First-principles data

Crystal  Space group  System  Method  Result
NiB  Cmcm  Li substituting for Ni, 1 in 12  hybrid DFT (HSE06)  density of electronic states g(E) within roughly 0.4 eV on either side of the Fermi level 0.202 states/eV per atom
orthorhombic Cu-Sn compound CuSn2  Pnma  -  PET-OMAD-S (machine-learned potential)  volume per atom 20.8 A^3/atom
tetragonal Ti-W-In compound Ti4WIn3  P4/mmm  neutral V_In center (13-fold site), 32-atom cell  DFT-PBEsol  density of electronic states g(E) within roughly 0.4 eV on either side of the Fermi level 0.815 states/eV per atom
tetragonal Mg-Au-Bi compound Mg2Au3Bi (101)  P4/mmm  9.5 Å film  optB88-vdW  electron work function 4.20 eV